Simulation summary

nitrided SiO2 on Si-lattice-matched strained Si0.75Ge0.25(110), N dangling bond (backed by two Si) (charge +1; 0.2 Å into the Si0.75Ge0.25 from the interface; nearest its centre are N at 0.0 Å, Si at 1.7 Å and Si at 1.7 Å) in a stack; PBEsol on HSE06 geometries (remark: atoms' shifts narrowly missed their lab check; one small model of the interface; the defect has rebonded away from its first site); defect-induced initial-state ΔEB(Si 2p) for one atom at a distance of 3.9 Å from the defect center 0.21 eV; defect-induced initial-state ΔEB(O 1s) for one atom at a distance of 3.9 Å from the defect center -0.04 eV; defect-induced initial-state ΔEB(Si 2p) for one atom at a distance of 4.0 Å from the defect center 0.36 eV; defect-induced initial-state ΔEB(Ge 2p) for one atom at a distance of 4.0 Å from the defect center 0.30 eV
α-quartz SiO2 (P3_221), V_Si–H_i, N↑ − N↓ equivalent to 1 μB at q = 0 and 0 μB at q = -1, higher-lying local minimum at q = -1; HISS (remark: this method missed its lab check); (0/-) level relative to the valence band maximum 4.68 eV; (0/-) level's depth below the conduction band minimum 4.30 eV
the reaction Ru(dmpd)2* → Ru(dmpd)* + dmpd* on Ru(0001) precovered with 5.0 O per nm², 1.59 nm² cell, dmpd: 2,4-dimethylpentadienyl; harmonic transition-state theory on rev-vdW-DF2 (remark: this method missed its lab check on clean surfaces' barriers; DFT didn't follow the whole path; may be too fast, as any rise to the separated fragments isn't counted); log₁₀ of the forward rate constant kf (s⁻¹) at 200 °C 7.1; log₁₀ of the forward rate constant kf (s⁻¹) at 300 °C 8.0; log₁₀ of the forward rate constant kf (s⁻¹) at 400 °C 8.7
near-interface hydrogen interstitial in SiO2/Si(001) model 3, 1.3 Å into a-SiO2 from interface 1, 1 Si neighbours at q = +1, 1 Si neighbours at q = -1, EF = E_VBM(Si), vs. H2 molecules; HSE06 (remark: one site in one model; its rebonding leaves an atom further out short of a bond; the H stays a proton, with its electrons on the stack's own atoms; not checked against measurements); formation energy, charge state 0 1.03 eV
baddeleyite (ZrO2), Cl_O–Ge_Zr, charge 0, spin 1/2, on the O site with 3 Zr at a mean 2.09 Å, about C1 symmetry, nucleus: O with 3 Zr at 2.11 to 2.19 Å, 2.49 Å from the atom with the most spin; DD-PBE0 on HSE06 geometries (remark: this charge is never the stable one); isotropic hyperfine parameter a for ¹⁷O -31.2 MHz; A_dip(¹⁷O) (A∥ = A_iso + 2A_dip) -5.88 MHz; ¹⁷O CQ -0.38 MHz; integrated spin magnetization in the atom's Voronoi volume 0.050 electrons
pristine Mo(110), band of the C-C stretch of CH3 bonded to C (one mode per cell) at the reacting site before the step Et* → CH2=CH2* + H* (earlier: Et is adsorbed alone), 1.1 nm² supercell; r²SCAN+rVV10 (remark: such values missed their lab check in r2SCAN+rVV10); harmonic frequency ω 972 cm-1
pyridine adsorbed on Si(111), with one F on each top Si atom, associative (non-dissociative) adsorption at 0.87 nm⁻²; rev-vdW-DF2//r²SCAN+rVV10 (remark: not checked against measurements; an idealized termination); adsorption energy, defined as E(adsorbate/surface) − E(surface) − E(free adsorbate) -0.39 eV
hexagonal GeO2, F_O–F_O, charge +1, spin 1/2, about C1 symmetry, nucleus: Ge with 4 O at 1.73 to 1.74 Å, 3.39 Å from the atom with the most spin; PBEsol on HSE06 geometries (remark: this charge is never the stable one); integrated spin magnetization in the atom's Voronoi volume 0.019 electrons